Computed values

bare cubic TaN(100), distorted, reaction C2H3O2* + H2 → AcOH + H* at a full inhibitor layer of acetic acid (bound by AcOH → C2H3O2* + ½ H2; 5.2 per nm²), 1.54 nm² cell
functional: rev-vdW-DF2//r2SCAN+rVV10
remark: r2SCAN+rVV10 missed its lab check on layers' densities and losses; a structure isn't fully relaxed; the ideal slab's distortion is peculiar to this cell
ΔE_rxn (separated reactants → separated products): 2.64 eV
energy cost of desorbing the volatile by-product: 1.71 eV

methylated a-SiO₂ slab modeling SiOCH, bearing 2.8 Si-CH₃ groups and 1.4 OH groups per nm², reaction O-[C3H9Si]* + Ir(MeCp)(chd) → O-Ir(chd)* + [C3H9Si]MeCp (Ir(MeCp)(chd) = (1,3-cyclohexadiene)(methylcyclopentadienyl)iridium) at a full inhibitor layer of (dimethylamino)trimethylsilane (bound by SiMe3(NMe2) + H* → SiC3H9* + C2H7N; 0.7 per nm²), 1.45 nm² supercell
functional: rev-vdW-DF2//r2SCAN+rVV10
remark: not checked against measurements; one patch of a glass that a learned potential made; the slab may have a lower form
reaction energy with the products still adsorbed, referenced to the separated reactants: 2.40 eV
ΔE_rxn (separated reactants → separated products): 2.47 eV

clean copper (100) surface, reaction MoCl5 → MoCl4* + Cl* at a full inhibitor layer of (dimethylamino)trimethylsilane (bound by SiMe3(NMe2) → SiC5H14N* + ½ H2; 2.0 per nm²), 1.01 nm² supercell
functional: optB88-vdW//r2SCAN+rVV10
remark: not checked against measurements
reaction energy with the products still adsorbed, referenced to the separated reactants: -2.27 eV

bare W(110), reaction C5H14NSi* → CH2* + C4H12NSi* at a full inhibitor layer of (dimethylamino)trimethylsilane (bound by SiMe3(NMe2) → SiC5H14N* + ½ H2; 2.0 per nm²), 1.48 nm² cell
functional: RPBE//r2SCAN+rVV10
remark: r2SCAN+rVV10 missed its lab check on layers' densities and losses; the products may lie far above their lowest places
reaction energy to the adsorbed products: 0.00 eV

pristine (100) surface of TiN, reaction Ru(EtCp)2 → C14H17Ru* + H* (by C-H scission, on the surface's metal atoms; Ru(EtCp)2 = bis(ethylcyclopentadienyl)ruthenium) at a full inhibitor layer of benzaldehyde (bound by benzaldehyde → benzaldehyde*; 2.2 per nm²), 1.78 nm² supercell
functional: r2SCAN+rVV10
remark: not checked against measurements; other bonds change too
reaction energy with the products still adsorbed, referenced to the separated reactants: 0.78 eV

clean platinum (111) surface, reaction [C4H9S]* + MoCl5 → Cl* + [C4H9S]MoCl4 at a full inhibitor layer of butanethiol (bound by BuSH → C4H9S* + ½ H2; 5.4 per nm²), 1.67 nm² supercell
functional: rev-vdW-DF2//r2SCAN+rVV10
remark: not checked against measurements; its electronic state is in doubt
reaction energy with the products still adsorbed, referenced to the separated reactants: -0.79 eV

wurtzite-type CoO(0001) surface with a bridging OH coverage of 5.7 nm⁻² (model of the native oxide of Co), reaction O-H* + MoO2Cl2 → O-MoO2Cl* + HCl at a full inhibitor layer of butanethiol (bound by BuSH + OH* → C4H9S* + H2O; 5.7 per nm²), less one molecule per cell,, 1.40 nm² supercell
functional: rev-vdW-DF2//r2SCAN+rVV10
remark: not checked against measurements; this method nearly closes the oxide's gap
ΔE_rxn (separated reactants → separated products): -0.18 eV

Si(100)-(2×1) surface with one NH₂ and one H per dimer and all NH₂ groups aligned on one side of the row, reaction N-H* + Hf(MeCp)2Me(OMe) → N-Hf(MeCp)2(OMe)* + CH4 (Hf(MeCp)2Me(OMe) = methoxo(methyl)bis(methylcyclopentadienyl)hafnium), 1.18 nm² supercell
functional: HSE06-D3(BJ)//r2SCAN+rVV10
remark: not checked against measurements
reaction energy with the products still adsorbed, referenced to the separated reactants: -1.77 eV
ΔE_rxn (separated reactants → separated products): -1.67 eV
energy cost of desorbing the volatile by-product: 0.10 eV